DFT-r2SCAN run on vacant O site in amorphous InGaZnO4 (270 K/ps quench), 168-atom sample no. 8, Fermi level at the conduction band minimum, against ½O2 (remark: a learned potential made the glass; not checked against measurements) finished: formation energy of the energetically most favourable site, charge 0 = 2.45 eV